Calculations on cubic SrMgSi (F-43m) with revTPSS yield a mixing energy relative to Mg2Si and Sr2Si in the Fm-3m structure of -14.55 meV per atom.